a learned potential, harmonic, on a structure that the potential relaxed and DFT didn't predicts that TiNb₂Ge₂ (P4/mbm, tetragonal) (element: Ge) has a lowest optical phonon at Γ (negative if imaginary) by a learned potential of 116 cm⁻¹, a highest phonon at Γ without the LO shift by a learned potential of 328 cm⁻¹, a lowest phonon among the waves that double the cell (negative if imaginary) by a learned potential of 85 cm⁻¹, a most imaginary phonon (negative, or 0 if there is none) by a learned potential of 0 cm⁻¹, a top of the phonon spectrum by a learned potential of 328 cm⁻¹ and a mean phonon frequency by a learned potential of 210 cm⁻¹.

HSE06 hybrid DFT gives Mg7H12F2 (C2/m) a theoretical band gap of 5.05 eV.

r2SCAN meta-GGA gives KSrPd₂H₄ (P4/mmm, tetragonal) a density of 5.08 g/cm³, an energy above competing phases of 36 meV/atom, a cohesive energy of 2.97 eV/atom and a states at Fermi level of 0.15 per eV per atom.

r2SCAN+rVV10 predicts that LuIrC (P4₂/mmc, tetragonal) has an energy of formation of -0.60 eV/atom.

r2SCAN+rVV10 gives ordered PbBr₀.₅Cl₁.₅ (Pn3̄m, cubic) a volume of 29.3 Å³/atom.

at 0 K, r2SCAN gives Ba₂WO₅ (P4mm, tetragonal) a largest clamped Pockels coefficient r of 12.59 pm/V, a largest clamped n³r of 95.2 pm/V and a clamped n³r over the permittivity along the field in the best direction of 4.11 pm/V.

r2SCAN+rVV10, averaged at 300 K gives thallium triiodide (TlI₃) (Pnma, orthorhombic) a mean hole mass of 1.19 mₑ.

r2SCAN meta-GGA predicts that TaNbO₅ (I4/mmm, tetragonal) has a net moment of 0.00 μB/atom.

r2SCAN meta-GGA predicts that BaYAgS₃ (Cmcm, orthorhombic) has a net moment of 0.00 μB/atom.

r2SCAN+rVV10 predicts that Th2VN3 (Immm) has an energy of formation of -1.75 eV/atom.

HSE06 hybrid DFT predicts that barium hexafluorogermanate (BaGeF₆) (R3̄m, rhombohedral) has a theoretical band gap of 8.56 eV.

r2SCAN+rVV10 gives BaCa2Cl6 (P-31m) a volume of 31.0 Å³/atom.